Calculations on adsorbed CH2CH2OH on Mo(110) with preadsorbed (CH3)3CN at 2.9 per nm² (supercell area of 1.75 nm²) with rev-vdW-DF2 yield an O–H bond distance in the adsorbate of 0.98 Å.